Relaxed structures from a DFT study of CH3C(CH2)NCHCHNC(CH3)CH3 adsorbed on Al-terminated NiAl(100)

They can include metastable forms and reference structures, such as a clean host or a free molecule. Learned potentials proposed many of the starting structures, and made any amorphous part.

A slab (Al72C8H13N2Ni54), relaxed in rev-vdW-DF2 with the first 72 atoms held:
149
Lattice="12.2214 0 0 0 12.2214 0 0 0 27.5" pbc="T T F"
Al 2.037 0 6
Al 6.111 0 6
Al 10.184 0 6
Al 0 2.037 6
Al 4.074 2.037 6
Al 8.148 2.037 6
Al 2.037 4.074 6
Al 6.111 4.074 6
Al 10.184 4.074 6
Al 0 6.111 6
Al 4.074 6.111 6
Al 8.148 6.111 6
Al 2.037 8.148 6
Al 6.111 8.148 6
Al 10.184 8.148 6
Al 0 10.184 6
Al 4.074 10.184 6
Al 8.148 10.184 6
Ni 0 0 7.44
Ni 4.074 0 7.44
Ni 8.148 0 7.44
Ni 2.037 2.037 7.44
Ni 6.111 2.037 7.44
Ni 10.184 2.037 7.44
Ni 0 4.074 7.44
Ni 4.074 4.074 7.44
Ni 8.148 4.074 7.44
Ni 2.037 6.111 7.44
Ni 6.111 6.111 7.44
Ni 10.184 6.111 7.44
Ni 0 8.148 7.44
Ni 4.074 8.148 7.44
Ni 8.148 8.148 7.44
Ni 2.037 10.184 7.44
Ni 6.111 10.184 7.44
Ni 10.184 10.184 7.44
Al 2.037 0 8.881
Al 6.111 0 8.881
Al 10.184 0 8.881
Al 0 2.037 8.881
Al 4.074 2.037 8.881
Al 8.148 2.037 8.881
Al 2.037 4.074 8.881
Al 6.111 4.074 8.881
Al 10.184 4.074 8.881
Al 0 6.111 8.881
Al 4.074 6.111 8.881
Al 8.148 6.111 8.881
Al 2.037 8.148 8.881
Al 6.111 8.148 8.881
Al 10.184 8.148 8.881
Al 0 10.184 8.881
Al 4.074 10.184 8.881
Al 8.148 10.184 8.881
Ni 0 0 10.321
Ni 4.074 0 10.321
Ni 8.148 0 10.321
Ni 2.037 2.037 10.321
Ni 6.111 2.037 10.321
Ni 10.184 2.037 10.321
Ni 0 4.074 10.321
Ni 4.074 4.074 10.321
Ni 8.148 4.074 10.321
Ni 2.037 6.111 10.321
Ni 6.111 6.111 10.321
Ni 10.184 6.111 10.321
Ni 0 8.148 10.321
Ni 4.074 8.148 10.321
Ni 8.148 8.148 10.321
Ni 2.037 10.184 10.321
Ni 6.111 10.184 10.321
Ni 10.184 10.184 10.321
Al 4.094 2.022 11.748
Al 12.194 2.046 11.741
Al 8.156 10.177 11.749
Al 6.105 0.006 11.765
Al 8.13 2.036 11.756
Al 2.033 4.085 11.768
Al 6.117 4.088 11.778
Al 10.202 4.091 11.796
Al 4.098 6.109 11.766
Al 8.147 6.121 11.806
Al 12.181 6.109 11.782
Al 6.105 8.123 11.799
Al 10.188 8.128 11.796
Al 2.043 8.212 11.79
Al 0.011 10.182 11.796
Al 4.068 10.174 11.798
Al 2.035 12.184 11.778
Al 10.192 12.217 11.761
Ni 2.013 6.18 13.047
Ni 2.028 2.006 13.083
Ni 6.166 10.192 13.134
Ni 10.116 2.002 13.184
Ni 4.052 4.039 13.182
Ni 8.149 4.07 13.199
Ni 10.156 10.192 13.162
Ni 0.025 0.011 13.301
Ni 4.041 0.029 13.283
Ni 8.148 0.007 13.255
Ni 6.146 2.011 13.283
Ni 0.102 4.122 13.34
Ni 0.043 8.118 13.281
Ni 4.036 8.053 13.332
Ni 8.154 8.155 13.303
Ni 6.046 6.134 13.415
Ni 10.225 6.121 13.396
Ni 2.041 10.254 13.413
Al 12.142 2.062 14.479
Al 4.124 2.055 14.589
Al 10.183 4.032 14.611
Al 6.101 4.062 14.595
Al 3.848 5.964 14.637
Al 8.146 6.086 14.629
Al 6.086 8.218 14.648
Al 10.229 8.202 14.645
Al 4.164 10.186 14.59
Al 8.152 10.194 14.629
Al 12.151 10.186 14.622
Al 6.112 12.168 14.602
Al 10.178 12.201 14.617
Al 8.159 2.055 14.653
Al 0.146 6.095 14.725
Al 2.062 8.23 14.748
Al 2.042 0.106 14.762
Al 2.107 3.8 14.769
N 2.588 5.211 16.056
N 3.026 2.44 16.154
C 1.368 6.083 16.44
C 2.383 1.115 16.586
C 1.834 7.529 16.626
H 0.367 1.999 16.809
H 4.325 0.179 17.021
H 1.039 8.121 17.115
C 3.505 3.288 17.194
C 3.298 4.622 17.151
H 2.733 7.598 17.272
C 1.109 1.398 17.379
C 3.334 0.319 17.485
H 0.372 4.441 17.505
H 0.604 0.462 17.666
C 0.658 5.495 17.659
H 2.921 11.539 17.684
H 11.955 6.063 17.848
H 3.68 5.276 17.941
H 4.07 2.844 18.02
H 1.324 1.977 18.298
H 3.485 0.804 18.467
H 1.271 5.549 18.577

A slab (Al72C8H13N2Ni54), relaxed in rev-vdW-DF2 with the first 72 atoms held:
149
Lattice="12.2214 0 0 0 12.2214 0 0 0 27.5" pbc="T T F"
Al 2.037 0 6
Al 6.111 0 6
Al 10.184 0 6
Al 0 2.037 6
Al 4.074 2.037 6
Al 8.148 2.037 6
Al 2.037 4.074 6
Al 6.111 4.074 6
Al 10.184 4.074 6
Al 0 6.111 6
Al 4.074 6.111 6
Al 8.148 6.111 6
Al 2.037 8.148 6
Al 6.111 8.148 6
Al 10.184 8.148 6
Al 0 10.184 6
Al 4.074 10.184 6
Al 8.148 10.184 6
Ni 0 0 7.44
Ni 4.074 0 7.44
Ni 8.148 0 7.44
Ni 2.037 2.037 7.44
Ni 6.111 2.037 7.44
Ni 10.184 2.037 7.44
Ni 0 4.074 7.44
Ni 4.074 4.074 7.44
Ni 8.148 4.074 7.44
Ni 2.037 6.111 7.44
Ni 6.111 6.111 7.44
Ni 10.184 6.111 7.44
Ni 0 8.148 7.44
Ni 4.074 8.148 7.44
Ni 8.148 8.148 7.44
Ni 2.037 10.184 7.44
Ni 6.111 10.184 7.44
Ni 10.184 10.184 7.44
Al 2.037 0 8.881
Al 6.111 0 8.881
Al 10.184 0 8.881
Al 0 2.037 8.881
Al 4.074 2.037 8.881
Al 8.148 2.037 8.881
Al 2.037 4.074 8.881
Al 6.111 4.074 8.881
Al 10.184 4.074 8.881
Al 0 6.111 8.881
Al 4.074 6.111 8.881
Al 8.148 6.111 8.881
Al 2.037 8.148 8.881
Al 6.111 8.148 8.881
Al 10.184 8.148 8.881
Al 0 10.184 8.881
Al 4.074 10.184 8.881
Al 8.148 10.184 8.881
Ni 0 0 10.321
Ni 4.074 0 10.321
Ni 8.148 0 10.321
Ni 2.037 2.037 10.321
Ni 6.111 2.037 10.321
Ni 10.184 2.037 10.321
Ni 0 4.074 10.321
Ni 4.074 4.074 10.321
Ni 8.148 4.074 10.321
Ni 2.037 6.111 10.321
Ni 6.111 6.111 10.321
Ni 10.184 6.111 10.321
Ni 0 8.148 10.321
Ni 4.074 8.148 10.321
Ni 8.148 8.148 10.321
Ni 2.037 10.184 10.321
Ni 6.111 10.184 10.321
Ni 10.184 10.184 10.321
Al 6.111 8.165 11.742
Al 8.143 10.186 11.748
Al 6.092 0.015 11.774
Al 10.179 0 11.763
Al 0.001 2.025 11.766
Al 4.084 2.029 11.788
Al 8.124 2.052 11.789
Al 2.055 4.077 11.765
Al 6.114 4.072 11.79
Al 10.178 4.074 11.769
Al 0.013 6.131 11.769
Al 4.066 6.098 11.793
Al 8.163 6.111 11.771
Al 2.036 8.124 11.775
Al 10.195 8.143 11.778
Al 4.079 10.196 11.771
Al 12.211 10.167 11.779
Al 2.039 12.217 11.766
Ni 0.017 4.083 13.144
Ni 8.126 12.204 13.147
Ni 2.053 2.036 13.235
Ni 10.179 2.052 13.249
Ni 10.223 6.096 13.247
Ni 6.138 6.172 13.178
Ni 4.117 8.151 13.218
Ni 8.135 8.184 13.188
Ni 2.038 10.165 13.161
Ni 6.109 10.188 13.232
Ni 10.16 10.171 13.239
Ni 12.179 12.202 13.249
Ni 4.09 0.016 13.312
Ni 4.046 4.021 13.291
Ni 8.185 4.094 13.298
Ni 12.213 8.128 13.338
Ni 6.057 2.056 13.356
Ni 2.029 6.08 13.356
Al 8.145 2.002 14.626
Al 12.194 1.997 14.6
Al 6.142 4.165 14.592
Al 4.117 6.097 14.636
Al 8.169 6.166 14.617
Al 10.132 8.143 14.628
Al 2.097 8.18 14.576
Al 6.126 8.158 14.623
Al -0.001 10.19 14.639
Al 4.057 10.183 14.63
Al 8.135 10.202 14.627
Al 2.009 12.17 14.56
Al 6.157 12.197 14.629
Al 10.114 12.216 14.607
Al 1.986 4.038 14.65
Al 10.213 4.065 14.664
Al 12.204 6.087 14.662
Al 4.047 2.011 14.769
C 0.059 2.925 16.44
N 1.49 3.276 16.437
C 11.274 4.126 16.445
N 11.955 5.443 16.516
H 4.15 3.638 16.696
C 3.785 2.6 16.77
H 0.397 7.938 16.932
C 2.364 2.521 17.087
H 12.035 2.259 17.277
H 10.617 4.03 17.324
H 1.363 0.647 17.485
H 4.415 2.03 17.463
C 0.097 5.929 17.668
H 1.812 7.204 17.731
C 0.709 7.286 17.761
C 1.907 1.442 18.03
H 2.764 0.983 18.535
H 0.444 7.768 18.713
H 1.214 1.838 18.79
H 0.018 4.097 18.821
C 12.143 5.181 18.954
H 11.141 5.38 19.376
H 0.659 5.528 19.691

A slab (Al72C8H13N2Ni54), relaxed in rev-vdW-DF2 with the first 72 atoms held:
149
Lattice="12.2214 0 0 0 12.2214 0 0 0 27.5" pbc="T T F"
Al 2.037 0 6
Al 6.111 0 6
Al 10.184 0 6
Al 0 2.037 6
Al 4.074 2.037 6
Al 8.148 2.037 6
Al 2.037 4.074 6
Al 6.111 4.074 6
Al 10.184 4.074 6
Al 0 6.111 6
Al 4.074 6.111 6
Al 8.148 6.111 6
Al 2.037 8.148 6
Al 6.111 8.148 6
Al 10.184 8.148 6
Al 0 10.184 6
Al 4.074 10.184 6
Al 8.148 10.184 6
Ni 0 0 7.44
Ni 4.074 0 7.44
Ni 8.148 0 7.44
Ni 2.037 2.037 7.44
Ni 6.111 2.037 7.44
Ni 10.184 2.037 7.44
Ni 0 4.074 7.44
Ni 4.074 4.074 7.44
Ni 8.148 4.074 7.44
Ni 2.037 6.111 7.44
Ni 6.111 6.111 7.44
Ni 10.184 6.111 7.44
Ni 0 8.148 7.44
Ni 4.074 8.148 7.44
Ni 8.148 8.148 7.44
Ni 2.037 10.184 7.44
Ni 6.111 10.184 7.44
Ni 10.184 10.184 7.44
Al 2.037 0 8.881
Al 6.111 0 8.881
Al 10.184 0 8.881
Al 0 2.037 8.881
Al 4.074 2.037 8.881
Al 8.148 2.037 8.881
Al 2.037 4.074 8.881
Al 6.111 4.074 8.881
Al 10.184 4.074 8.881
Al 0 6.111 8.881
Al 4.074 6.111 8.881
Al 8.148 6.111 8.881
Al 2.037 8.148 8.881
Al 6.111 8.148 8.881
Al 10.184 8.148 8.881
Al 0 10.184 8.881
Al 4.074 10.184 8.881
Al 8.148 10.184 8.881
Ni 0 0 10.321
Ni 4.074 0 10.321
Ni 8.148 0 10.321
Ni 2.037 2.037 10.321
Ni 6.111 2.037 10.321
Ni 10.184 2.037 10.321
Ni 0 4.074 10.321
Ni 4.074 4.074 10.321
Ni 8.148 4.074 10.321
Ni 2.037 6.111 10.321
Ni 6.111 6.111 10.321
Ni 10.184 6.111 10.321
Ni 0 8.148 10.321
Ni 4.074 8.148 10.321
Ni 8.148 8.148 10.321
Ni 2.037 10.184 10.321
Ni 6.111 10.184 10.321
Ni 10.184 10.184 10.321
Al 8.158 10.182 11.75
Al 12.173 10.178 11.733
Al 2.051 0.04 11.792
Al 6.088 0.035 11.78
Al 0.031 2.04 11.776
Al 4.062 2.025 11.81
Al 8.141 2.041 11.767
Al 2.033 4.072 11.801
Al 6.112 4.064 11.788
Al 10.184 4.078 11.75
Al 0.033 6.117 11.79
Al 4.066 6.104 11.782
Al 8.148 6.108 11.771
Al 2.04 8.115 11.769
Al 6.119 8.127 11.751
Al 10.204 8.15 11.792
Al 4.061 10.193 11.767
Al 10.18 12.22 11.784
Ni 10.207 2.071 13.132
Ni 1.973 10.196 13.053
Ni 6.126 10.206 13.058
Ni 4.051 4.09 13.203
Ni 12.215 4.073 13.238
Ni 10.206 6.08 13.154
Ni 4.099 8.168 13.199
Ni 0.016 0.027 13.276
Ni 6.156 2.017 13.303
Ni 8.157 4.086 13.284
Ni 6.154 6.091 13.293
Ni 8.124 8.154 13.261
Ni 10.068 10.196 13.296
Ni 8.092 12.201 13.253
Ni 2.008 1.973 13.42
Ni 2.026 6.167 13.424
Ni 0.116 8.104 13.372
Ni 4.068 12.138 13.389
Al 12.133 10.19 14.443
Al 10.15 0.054 14.616
Al 8.229 2.035 14.59
Al 4.088 2.054 14.609
Al 2.043 4.067 14.634
Al 6.087 4.058 14.635
Al 10.198 4.073 14.638
Al 4.101 6.124 14.609
Al 8.22 6.126 14.632
Al 6.108 8.128 14.596
Al 10.19 8.099 14.592
Al 12.149 2.039 14.656
Al 12.167 6.078 14.674
Al 2.183 8.376 14.677
Al 4.304 10.113 14.744
Al 8.079 10.165 14.674
Al 2.024 12.041 14.731
Al 6.102 0.048 14.758
N 5.704 9.295 16.099
N 2.924 9.66 16.111
C 6.966 10.112 16.424
C 2.126 10.921 16.519
H 0.202 9.801 16.578
C 6.553 11.577 16.618
H 7.424 12.161 16.968
H 3.869 12.116 17.117
C 4.921 8.836 17.193
C 3.581 8.989 17.195
C 0.813 10.514 17.183
H 0.18 11.388 17.399
H 5.773 11.67 17.396
H 7.945 8.455 17.475
C 2.911 11.768 17.526
C 7.708 9.524 17.62
H 2.32 0.441 17.781
H 8.66 10.057 17.764
H 5.418 8.31 18.014
H 2.974 8.594 18.016
H 0.981 9.972 18.135
H 3.122 11.226 18.467
H 7.135 9.629 18.561

A slab (Al72C8H13N2Ni54), relaxed in rev-vdW-DF2 with the first 72 atoms held:
149
Lattice="12.2214 0 0 0 12.2214 0 0 0 27.5" pbc="T T F"
Al 2.037 0 6
Al 6.111 0 6
Al 10.184 0 6
Al 0 2.037 6
Al 4.074 2.037 6
Al 8.148 2.037 6
Al 2.037 4.074 6
Al 6.111 4.074 6
Al 10.184 4.074 6
Al 0 6.111 6
Al 4.074 6.111 6
Al 8.148 6.111 6
Al 2.037 8.148 6
Al 6.111 8.148 6
Al 10.184 8.148 6
Al 0 10.184 6
Al 4.074 10.184 6
Al 8.148 10.184 6
Ni 0 0 7.44
Ni 4.074 0 7.44
Ni 8.148 0 7.44
Ni 2.037 2.037 7.44
Ni 6.111 2.037 7.44
Ni 10.184 2.037 7.44
Ni 0 4.074 7.44
Ni 4.074 4.074 7.44
Ni 8.148 4.074 7.44
Ni 2.037 6.111 7.44
Ni 6.111 6.111 7.44
Ni 10.184 6.111 7.44
Ni 0 8.148 7.44
Ni 4.074 8.148 7.44
Ni 8.148 8.148 7.44
Ni 2.037 10.184 7.44
Ni 6.111 10.184 7.44
Ni 10.184 10.184 7.44
Al 2.037 0 8.881
Al 6.111 0 8.881
Al 10.184 0 8.881
Al 0 2.037 8.881
Al 4.074 2.037 8.881
Al 8.148 2.037 8.881
Al 2.037 4.074 8.881
Al 6.111 4.074 8.881
Al 10.184 4.074 8.881
Al 0 6.111 8.881
Al 4.074 6.111 8.881
Al 8.148 6.111 8.881
Al 2.037 8.148 8.881
Al 6.111 8.148 8.881
Al 10.184 8.148 8.881
Al 0 10.184 8.881
Al 4.074 10.184 8.881
Al 8.148 10.184 8.881
Ni 0 0 10.321
Ni 4.074 0 10.321
Ni 8.148 0 10.321
Ni 2.037 2.037 10.321
Ni 6.111 2.037 10.321
Ni 10.184 2.037 10.321
Ni 0 4.074 10.321
Ni 4.074 4.074 10.321
Ni 8.148 4.074 10.321
Ni 2.037 6.111 10.321
Ni 6.111 6.111 10.321
Ni 10.184 6.111 10.321
Ni 0 8.148 10.321
Ni 4.074 8.148 10.321
Ni 8.148 8.148 10.321
Ni 2.037 10.184 10.321
Ni 6.111 10.184 10.321
Ni 10.184 10.184 10.321
Al 10.178 0.048 11.733
Al 10.182 4.063 11.75
Al 4.078 2.037 11.75
Al 8.151 2.017 11.792
Al 12.22 2.042 11.784
Al 2.041 4.08 11.767
Al 6.107 4.073 11.771
Al 0.035 6.133 11.779
Al 4.064 6.109 11.787
Al 8.127 6.102 11.751
Al 2.024 8.16 11.809
Al 6.104 8.155 11.782
Al 10.193 8.16 11.767
Al 0.039 10.17 11.792
Al 4.072 10.189 11.801
Al 8.115 10.181 11.769
Al 2.041 12.191 11.776
Al 6.117 12.188 11.79
Ni 2.071 2.015 13.132
Ni 10.207 6.095 13.057
Ni 10.196 10.247 13.054
Ni 4.074 0.007 13.24
Ni 6.08 2.015 13.153
Ni 8.167 8.123 13.199
Ni 4.09 8.17 13.201
Ni 10.196 2.153 13.296
Ni 4.086 4.065 13.285
Ni 8.154 4.096 13.261
Ni 12.201 4.129 13.254
Ni 2.017 6.066 13.303
Ni 6.091 6.067 13.293
Ni 0.027 12.205 13.276
Ni 12.137 8.154 13.388
Ni 1.973 10.214 13.42
Ni 6.167 10.196 13.424
Ni 8.105 12.106 13.37
Al 10.19 0.087 14.442
Al 4.073 2.024 14.637
Al 8.098 2.03 14.592
Al 0.054 2.071 14.616
Al 2.035 3.993 14.59
Al 6.126 4.001 14.631
Al 4.058 6.136 14.635
Al 8.127 6.114 14.596
Al 2.054 8.134 14.609
Al 6.123 8.121 14.609
Al 4.069 10.177 14.634
Al 2.039 0.073 14.657
Al 6.08 0.055 14.674
Al 10.165 4.143 14.673
Al 10.112 7.917 14.743
Al 8.376 10.038 14.678
Al 12.041 10.198 14.731
Al 0.048 6.12 14.757
N 9.292 6.516 16.098
N 9.661 9.296 16.112
C 10.112 5.255 16.425
C 10.921 10.095 16.52
C 11.575 5.673 16.619
H 9.792 12.013 16.584
H 12.163 4.806 16.971
H 12.132 8.359 17.118
C 8.835 7.3 17.193
C 8.989 8.639 17.196
C 10.511 11.406 17.186
H 11.664 6.457 17.394
H 11.383 12.044 17.396
H 8.454 4.273 17.471
C 11.77 9.312 17.528
C 9.522 4.512 17.619
H 10.058 3.561 17.762
H 0.435 9.912 17.791
H 8.308 6.804 18.014
H 8.596 9.246 18.018
H 9.976 11.235 18.141
H 11.224 9.093 18.464
H 9.623 5.084 18.561
